1. interstitial H in amorphous In-Ga-Zn oxide (In:Ga:Zn = 1:1:4), charge +1, as a hydroxyl whose O is bonded to Zn at 2.04 Å, Zn at 2.05 Å, In at 2.14 Å, with the next O 1.81 Å from H: r²SCAN (remark: a learned potential made the glass; this method's wavenumbers just missed their lab check) calculated harmonic O-H stretch frequency 3227 cm^-1, r(O–H) 0.991 Å, Bader net charge on hydrogen 0.62 e
2. gas-phase ion-pair formation e⁻ + BH3(thf) → BH2(thf)⁺ + H⁻ + e⁻, thf: tetrahydrofuran: PBE0-D3(BJ)//ωB97X-D3(BJ) (remark: not checked against measurements) thermochemical threshold at 0 K 8.33 eV